Calculated properties

ScInO₃(01-12) slab (#161) / r²SCAN / surface energy 1.34 J/m²
BaHg (Pm-3m), (321) surface / r²SCAN / surface energy 0.49 J/m²
LiY2SbO6 (P21/c), (101) surface / r²SCAN / surface energy 1.28 J/m²
HfTa₃Si₂(113) slab (#65) / r²SCAN / surface energy 2.56 J/m²
Al₂SnS₄(310) slab (#97) / r²SCAN / surface energy 0.24 J/m²
TlFe(CO₃)(SeO₃) (#159), (11-24) slab / r2SCAN+U+rVV10 / surface energy 0.52 J/m²
ordered ReGa₀.₅Al₀.₅Si(110) slab (#99) / r²SCAN / surface energy 2.26 J/m²
TiGeSi (Cmcm), (151) surface / r²SCAN / surface energy 1.40 J/m²
Ti₄Os₅Ge(10-1) slab (#11) / r²SCAN / surface energy 3.08 J/m²
Ca₇Mn₁₆BeAs₁₆(010) slab (#6) / r²SCAN / surface energy 0.80 J/m²
Co₂SiP(31-1) slab (#12), no spin / r²SCAN / surface energy 1.69 J/m²
CaO(10-10) slab (#194) / r²SCAN / surface energy 1.13 J/m² [experiment: CaO (Fm-3m): mean surface energy = 1.3 J/m²]
Ti₉N₇(132) slab (#12) / r²SCAN / surface energy 1.69 J/m²
Zr₃Ni(210) slab (#62), no spin / r²SCAN / surface energy 1.82 J/m²
cubic Lu₂Ge₂O₇(110) slab / r²SCAN (remark: may be polar) / surface energy 1.78 J/m²
Ni₃GaGe₄Si(010) slab (#44), no spin / r²SCAN / surface energy 0.90 J/m²
Zr₂Be₄H₃(11-21) slab (#191) / r²SCAN / surface energy 1.96 J/m²
Nb₂Fe₂CoSi(001) slab (#63) / r²SCAN / surface energy 2.59 J/m²
NbP (P-6m2), (11-22) surface / r²SCAN / surface energy 2.33 J/m²
TaMo₄Ga(100) slab (#65) / r²SCAN / surface energy 2.49 J/m²
LiNi₅Sn₃(0001) slab (#156), no spin / r²SCAN / surface energy 0.34 J/m²
Ga37As34 (P3m1), (0001) surface / r2SCAN+rVV10 / surface energy 0.89 J/m²
Sc5Ge3 (P63/mcm), (10-12) surface / r²SCAN / surface energy 1.36 J/m²
FeRuIrGe(112) slab (#129) / r²SCAN / surface energy 1.71 J/m²
ThTaN3 (Pm-3m), (100) surface / r²SCAN (remark: perhaps lowered by a distortion) / surface energy 0.88 J/m²
Ti₆Ru₇Al(21-34) slab (#148) / r²SCAN / surface energy 3.00 J/m²
ordered Hg₀.₅Zn₀.₅SnP₂(211) slab (#82) / r²SCAN / surface energy 0.65 J/m²
PtGe₂O₆(010) slab (#14) / r²SCAN / surface energy 1.50 J/m²
Ba₃Pt₇Au₈(21-30) slab (#189) / r²SCAN / surface energy 1.23 J/m²
W₂₄N₄₇Cl(001) slab (#5) / r²SCAN / surface energy 1.31 J/m²
Ga₂Hf₅N₃(01-12) slab (#166) / r²SCAN / surface energy 1.69 J/m²
LaBiGa₂O₆(101) slab (#36) / r²SCAN / surface energy 1.19 J/m²